Relaxed structures from a DFT study of the gas-phase ligand exchange WH(O)F3 + AlH3 → WH2(O)F2 + AlH2F

They can include metastable forms and fragments. Learned potentials proposed many of the starting structures.

The products' complex (1 Al, 3 F, 4 H, 1 O and 1 W atoms, singlet), relaxed in ωB97X-D3(BJ):
10
pbc="F F F"
W 0.798 0.773 0.129
F 1.316 1.282 -1.6
F 0.471 -1.191 -1.053
F -2.311 -1.043 -1.312
H 1.258 2.334 0.568
O 1.748 0.037 1.287
Al -1.067 -1.486 -0.322
H -0.226 1.757 1.038
H -1.159 -2.619 0.746
H -0.828 0.157 0.52

The products' complex (1 Al, 3 F, 4 H, 1 O and 1 W atoms, singlet), relaxed in ωB97X-V:
10
pbc="F F F"
W 0.794 0.765 0.129
F 1.295 1.278 -1.603
F 0.462 -1.143 -1.034
F -2.318 -1.046 -1.308
H 1.262 2.331 0.539
O 1.763 0.044 1.282
Al -1.078 -1.49 -0.316
H -0.209 1.761 1.045
H -1.149 -2.65 0.724
H -0.823 0.149 0.543

The reactants' complex (1 Al, 3 F, 4 H, 1 O and 1 W atoms, singlet), relaxed in ωB97X-D3(BJ):
10
pbc="F F F"
W -0.344 -0.577 -0.822
F -2.07 0.033 -0.638
F -0.959 -2.029 -1.808
F 1.357 -0.872 -1.455
H -0.241 0.754 -1.865
O -0.038 -0.976 0.913
Al 0.533 0.608 1.591
H -0.579 1.365 2.412
H 2.093 0.668 1.797
H 0.246 1.027 -0.124
